DFT results

When TiMoGe4 [Pmn21] is calculated with BEEF-vdW (remark: doubtful: it includes the strain energy of another functional's geometry), the energy of mixing from TiGe2 and MoGe2 in the Pnma structure is 48.71 meV/atom.